Simulation summary

r2SCAN run on trigonal GeSi2C2Sn (P3m1, #156) finished: density of electronic states g(E) within roughly 0.4 eV on either side of the Fermi level = 0.094 states/eV per atom
RPBE run on cubic Li8Pt8ZnGa15 (F-43m, #216) finished: density of electronic states g(E) within roughly 0.4 eV on either side of the Fermi level = 0.234 states/eV per atom
r2SCAN run on rhombohedral V3Sb2 (R-3m, #166) finished: density of electronic states g(E) within roughly 0.4 eV on either side of the Fermi level = 0.708 states/eV per atom
r2SCAN+D3(BJ) run on TiW2ReS8 (Pmm2) finished: density of electronic states g(E) within roughly 0.4 eV on either side of the Fermi level = 0.339 states/eV per atom
PBEsol run on Ag (remark: doubtful) finished: density of electronic states g(E) within roughly 0.4 eV on either side of the Fermi level = 0.326 states/eV per atom
vdW-DF2 run on rhombohedral Li2RhPtGa4 (R-3m, #166), neutral C interstitial, cell size N_atoms = 32 finished: density of electronic states g(E) within roughly 0.4 eV on either side of the Fermi level = 0.304 states/eV per atom
PBEsol run on monoclinic Pt2SSe2Te (Cm, #8), P incorporated on the S sublattice, site fraction 1/6 finished: density of electronic states g(E) within roughly 0.4 eV on either side of the Fermi level = 0.272 states/eV per atom
LDA run on MoSiC2 (R3m), neutral Mo interstitial, 28-atom cell finished: density of electronic states g(E) within roughly 0.4 eV on either side of the Fermi level = 0.406 states/eV per atom
PBEsol run on monoclinic Co2PtPdSi4 (Pm, #6) finished: density of electronic states g(E) within roughly 0.4 eV on either side of the Fermi level = 0.274 states/eV per atom
PBE run on NiAs-type CrSb(11-20) slab, 6.0-Å-thick slab finished: density of electronic states g(E) within roughly 0.4 eV on either side of the Fermi level = 0.665 states/eV per atom, spin polarisation near the Fermi level = 27.02 %, highest spin moment of any atom = 3.353 Bohr magnetons
r2SCAN+rVV10 run on hexagonal TaMoS4 (P-6m2, #187) finished: density of electronic states g(E) within roughly 0.4 eV on either side of the Fermi level = 0.315 states/eV per atom
vdW-DF-cx run on cubic Ru2P (Fm-3m, #225) finished: density of electronic states g(E) within roughly 0.4 eV on either side of the Fermi level = 1.122 states/eV per atom
PBEsol run on InBeN (Cmce) finished: density of electronic states g(E) within roughly 0.4 eV on either side of the Fermi level = 0.096 states/eV per atom
PBE+D3(BJ) run on trigonal Hf4SeS3Te4 (P3m1, #156) finished: density of electronic states g(E) within roughly 0.4 eV on either side of the Fermi level = 0.207 states/eV per atom
PBEsol run on orthorhombic ordered Hf0.25Zr0.75N (Cmmm, #65), P incorporated on the N sublattice (next to 2 Hf and 4 Zr), doped with 12.5% phosphorus finished: density of electronic states g(E) within roughly 0.4 eV on either side of the Fermi level = 0.313 states/eV per atom
PBEsol run on monoclinic Pt3PdGe2Si2 (Pm, #6), Al incorporated on the Ge sublattice (next to 2 Ge, 2 Pd and 4 Pt), doped with 25% aluminum finished: density of electronic states g(E) within roughly 0.4 eV on either side of the Fermi level = 0.243 states/eV per atom
revPBE run on W finished: density of electronic states g(E) within roughly 0.4 eV on either side of the Fermi level = 0.473 states/eV per atom
PW91 run on orthorhombic Na4Au2CSe (Amm2, #38) (remark: doubtful) finished: density of electronic states g(E) within roughly 0.4 eV on either side of the Fermi level = 0.059 states/eV per atom
PBEsol run on tetragonal CaPd2Ge2 (I4/mmm, #139) finished: density of electronic states g(E) within roughly 0.4 eV on either side of the Fermi level = 0.530 states/eV per atom
PBE+D3(BJ) run on rhombohedral SnPt2Se6 (R-3, #148), neutral antisite Se on the Sn sublattice, cell size N_atoms = 36 finished: density of electronic states g(E) within roughly 0.4 eV on either side of the Fermi level = 0.215 states/eV per atom
revPBE run on orthorhombic In5GaAs6 (Amm2, #38) finished: density of electronic states g(E) within roughly 0.4 eV on either side of the Fermi level = 0.304 states/eV per atom
r2SCAN run on stage-1 LiC6, neutral vacancy on the Li sublattice, cell size N_atoms = 42 (remark: doubtful) finished: density of electronic states g(E) within roughly 0.4 eV on either side of the Fermi level = 0.156 states/eV per atom
PBEsol run on A15 Mo3Al (Pm-3n), neutral Mo vacancy, 32-atom cell finished: density of electronic states g(E) within roughly 0.4 eV on either side of the Fermi level = 0.551 states/eV per atom
WC run on CoPt2Si6 (Immm) finished: density of electronic states g(E) within roughly 0.4 eV on either side of the Fermi level = 0.179 states/eV per atom
rSCAN run on cubic Si4GeC3 (P-43m, #215) (remark: doubtful) finished: density of electronic states g(E) within roughly 0.4 eV on either side of the Fermi level = 0.087 states/eV per atom
PBEsol run on tetragonal Zr2CuSe4 (I41/amd, #141), neutral vacancy on the Cu sublattice, cell size N_atoms = 28 finished: density of electronic states g(E) within roughly 0.4 eV on either side of the Fermi level = 0.340 states/eV per atom
r2SCAN run on monoclinic In5NAs4 (Cm, #8), neutral In self-interstitial, cell size N_atoms = 30 finished: density of electronic states g(E) within roughly 0.4 eV on either side of the Fermi level = 0.102 states/eV per atom
SCAN run on monoclinic TiWAl6 (C2/m, #12) finished: density of electronic states g(E) within roughly 0.4 eV on either side of the Fermi level = 0.255 states/eV per atom
r2SCAN run on monoclinic Sn2CGe (Cm, #8), Al incorporated on the Sn sublattice (next to 1 C), site fraction 1/18 finished: density of electronic states g(E) within roughly 0.4 eV on either side of the Fermi level = 0.081 states/eV per atom
PBEsol run on Li3Pb (Fm-3m) finished: density of electronic states g(E) within roughly 0.4 eV on either side of the Fermi level = 0.308 states/eV per atom
PBE run on orthorhombic CaAg (Cmcm, #63) finished: density of electronic states g(E) within roughly 0.4 eV on either side of the Fermi level = 0.557 states/eV per atom
LDA run on tetragonal MgGePb2N4 (I-4, #82) finished: density of electronic states g(E) within roughly 0.4 eV on either side of the Fermi level = 0.204 states/eV per atom